First-principles data

orthorhombic ScTi2N(110) slab (space group Cmmm, no. 65), terminated by half a plane of Sc over Ti by DFT (r2SCAN) -> E_vac − E_F 3.62 eV
tetragonal Fe4AgAl5(100) slab (space group P4/mmm, no. 123), terminated by Fe4Ag over 5 Al and, on the other side, terminated by 5 Al over Fe4Ag by DFT (r2SCAN) -> avg. surface energy γ_s 2.02 J/m2, mean tensile surface stress averaged over in-plane directions 1.9 N/m
wurtzite ZnO (space group P63mc), Zn vacancy by hybrid DFT (HSE06) (remark: shallow levels aren't counted) -> max. stable charge state 1 e, lowest stable net charge -2 e
CuHg2AlS4 (space group I-4), Hg vacancy, site 2c at 0 0.5 0.25 by r2SCAN with HSE06 band edges -> unpaired electron count at charge 0 0.00, unpaired electron count at charge -1 1, unpaired electron count at charge -2 0.00
rhombohedral Sc2O3(10-11) slab (space group R-3c, no. 167), terminated by O over Sc by DFT (r2SCAN) -> surface energy 1.95 J/m2
Heusler TmAu2In(110) slab, terminated by TmAu2In over TmAu2In by DFT (r2SCAN) -> Au surface-atom displacement along the outward normal, referenced to the slab center 0.02 Å, Tm surface-atom displacement along the outward normal, referenced to the slab center -0.07 Å, In surface-atom displacement along the outward normal, referenced to the slab center 0.14 Å
Ta0.5Au0.5 (space group Im-3m), random alloy by DFT (r2SCAN) (remark: The cell didn't keep the structure that is given, since it was strained by 19%, so its values are those of a distorted form) -> E_mix 1.5 meV/atom, Ω (regular solution model) 0.006 eV per shared site, mass per unit volume 17.85 g/cm3, departure of the cell volume from Vegard's law (positive if larger) 5.8 %
chalcopyrite ZnSnP2, O atom occupying a P lattice site (OP) by hybrid DFT (HSE06) -> (+/-) charge transition level above the VBM 1.02 eV, (+/-) charge transition level below the CBM 0.65 eV
La4Al2O9 (space group P21/c), Zr on La's site, site 4e at 0.47 0.58 0.19 by r2SCAN with HSE06 band edges -> unpaired electron count at charge +1 0.00, unpaired electron count at charge 0 1, unpaired electron count at charge -1 0.00
alpha-Ga2O3, S atom occupying an O lattice site (SO) by r2SCAN with HSE06 band edges (remark: further charges may be stable) -> zero-phonon line for electron capture in charge state +2 2.62 eV, d_FC (electron capture, initial charge state +2) 2.56 eV, ⟨ħω⟩ (e⁻ capture, initial q = +2) 52 meV, lower bound on the electron–phonon coupling strength (Huang–Rhys S) for electron capture at defect charge +2 48.9, classical electron capture barrier for charge state +2 0.00 eV
monoclinic LaSb3Te6 (space group P2_1/m, no. 11), antisite Te on the Sb sublattice (TeSb), Wyckoff 2e, x = 0.95, y = 0.25, z = 0.69 by r2SCAN+rVV10 with HSE06 band edges -> ZPL position for hole capture by a center of charge 0 0.46 eV, Franck–Condon relaxation energy on hole trapping by the 0 charge state 0.20 eV, mean phonon energy ħω for hole capture at q = 0 10 meV, lower bound on the Huang–Rhys factor S for hole capture in charge state 0 20.9, crossing-point barrier for nonradiative multiphonon hole capture by the center in charge state 0 0.08 eV, luminescence peak if a centre of charge 0 captures a hole radiatively 0.26 eV
orthorhombic Y2Cu2O5(001) slab (space group Pnma, no. 62), terminated by CuO2 over Y2CuO3 by DFT (r2SCAN) -> unoccupied surface-state depth (E_c − E_ss) 0.22 eV, average surface stress (f_xx + f_yy)/2 (positive in tension) 0.3 N/m
cubic Ag3Sn2Ge3P6 (space group I-43m, no. 217), excess electron self-trapped as a small polaron by DFT (r2SCAN) (remark: no self-trapped carrier was found) -> stabilisation energy of the self-trapped state 0.00 eV
thortveitite-type Y2Si2O7(111) slab, terminated by O over YO, from the bulk band edges by DFT (r2SCAN) -> conduction band minimum below the vacuum level 1.15 eV
double perovskite Sr2NiTeO6(110) slab (space group C2/m, no. 12), terminated by half a plane of Ni over O, from the bulk band edges by r2SCAN+U -> conduction band minimum below the vacuum level 2.41 eV
tetragonal Ba2HfO4 (space group I4/mmm, no. 139), O vacancy (VO), Wyckoff 4e, x = 0, y = 0, z = 0.16 by r2SCAN with HSE06 band edges (remark: further charges may be stable) -> ZPL position for hole capture by a center of charge +1 2.81 eV, Franck–Condon relaxation energy on hole trapping by the +1 charge state 0.75 eV, mean phonon energy ħω for hole capture at q = +1 44 meV, lower bound on the Huang–Rhys factor S for hole capture in charge state +1 17.0, crossing-point barrier for nonradiative multiphonon hole capture by the center in charge state +1 1.42 eV, luminescence peak if a centre of charge +1 captures a hole radiatively 2.06 eV
orthorhombic In2TiO5 (space group Pnma, no. 62), neutral In vacancy (VIn), 4c site (0.1, 0.25, 0.08), under In-rich conditions by DFT (r2SCAN) -> energy of formation 8.20 eV
La2MoO6 (space group I41/acd), Cl on O's site, site 16e at 0.24 0 0.25, in the growth that favours it most by r2SCAN with HSE06 band edges (remark: further charges may be stable) -> midgap formation energy 1.20 eV
tetragonal SrCo2Ge2 (space group I4/mmm, no. 139), dilute solid solution of chromium by DFT (r2SCAN) (remark: it replaces Co) -> solution energy at the solubility limit 0.52 eV, ΔV on adding the solute 3.7 Å³ per solute atom, magnetic moment of the solute atom 3.0 μB
tetragonal CaY4Ag5(100) slab (space group P4/mmm, no. 123), terminated by 2 Ag (out of 5 Ag) over CaY4 by DFT (r2SCAN) -> E_vac − E_F 3.69 eV
tetragonal Ca2Pt7AlP3(116) slab (space group I-4m2, no. 119), terminated by PtP over 2 Pt by DFT (r2SCAN) -> average surface stress (f_xx + f_yy)/2 (positive in tension) 1.8 N/m
hexagonal antiperovskite Ba3SbN, interstitial H (H_i) by DD-RSH-CAM -> (+/0) charge transition level above the VBM 1.50 eV, (+/0) charge transition level below the CBM 0.00 eV
tetragonal Sc2Rh5ZnB2(100) slab (space group P4/mbm, no. 127), terminated by Sc over Rh by DFT (r2SCAN) -> E_vac − E_F 4.21 eV
quartz (SiO2) (space group P3_221, no. 154), C-Mg pair (CO–MgSi) by DFT (r2SCAN) -> (0/-) charge transition level above the VBM 4.36 eV, (-/2-) charge transition level above the VBM 4.54 eV
monoclinic Pb2(SO4)F2 (space group C2/c, no. 15), F vacancy (VF) by r2SCAN with HSE06 band edges (remark: further charges may be stable) -> ZPL position for hole capture by a center of charge -1 3.23 eV, Franck–Condon relaxation energy on hole trapping by the -1 charge state 1.00 eV, mean phonon energy ħω for hole capture at q = -1 29 meV, lower bound on the Huang–Rhys factor S for hole capture in charge state -1 34.5, crossing-point barrier for nonradiative multiphonon hole capture by the center in charge state -1 1.23 eV, luminescence peak if a centre of charge -1 captures a hole radiatively 2.22 eV
MoxW1−xS2 (x = 0.641) (space group R3m, no. 160), random solid solution by hybrid DFT (HSE06) -> calculated E_g (with SOC) 1.47 eV, calculated min. direct E_g (sampled k-points) 2.17 eV, calculated band gap bowing parameter 0.09 eV
triclinic Ag2Mo2O7(010) slab, terminated by O over O and Ag, from the bulk band edges by DFT (r2SCAN) -> E_vac − E_VBM 7.30 eV
AuAlTe2 (space group Cc) by hybrid DFT (HSE06) -> calculated bandgap in the monolayer limit 2.39 eV
CuPd2Te6 (space group P-31m) by r2SCAN+rVV10 -> exfoliation energy 49.2 meV/Å², E_exf 230 meV/atom, exfoliation energy E_exf referenced to a more stable stacking sequence 49.5 meV/Å², N(E_F) of the monolayer 0.81 per eV per atom, monolayer work function 4.95 eV
monoclinic ZrO2, Mg-Si pair (MgZr–SiZr) by hybrid DFT (HSE06) (remark: the host may rearrange around Mg_Zr–Si_Zr(0)) -> metastable (0/-) charge transition level above the VBM 1.87 eV, metastable (0/-) charge transition level below the CBM 3.34 eV
Mg5ZnO6 (space group C2/m), Mg vacancy, site 4g at 0 0.33 0 by r2SCAN with HSE06 band edges (remark: further charges may be stable) -> (-/2-) charge transition level above the VBM 1.66 eV, (-/2-) charge transition level below the CBM 3.84 eV
orthorhombic Mn3Si(010) slab (space group Pmmn, no. 59), terminated by half a plane of MnSi over 2 Mn by DFT (r2SCAN) -> average surface stress (f_xx + f_yy)/2 (positive in tension) 1.5 N/m